At the r2SCAN meta-GGA level, antimony trioxide (space group P6₃mc) (at a pressure of 12 GPa) shows a mean electron effective mass of 0.34 electron masses.
According to r2SCAN meta-GGA, Al4GaP5 (space group I-4) (remark: doubtful) has a mean electron effective mass of 0.33 electron masses.
According to rVV10, C₁₈H₁₀Cl₂O₂S₂ (space group P1̄) (at a pressure of 1 GPa) (remark: doubtful) has a mean electron effective mass of 4.82 electron masses.
According to rVV10, C₂H₁₈HgN₂O₁₂S₂ (space group P1̄) (at a pressure of 1 GPa) (remark: doubtful: the cell isn't fully relaxed) has a mean electron effective mass of 1.27 electron masses.